DFT results

the gas-phase oxidative addition Pt(CH3)2 + H2S → PtH(CH3)2(SH); ωB97X-D3(BJ); atomic charge of Pt in the first reactant from Hirshfeld population analysis 0.17 e; reacting S-H bond distance in reactant 2 1.34 angstrom; Mayer bond order of the reacting S-H bond in the second reactant 0.99; charge on the sulfur centre in the second reactant by Hirshfeld partitioning -0.13 e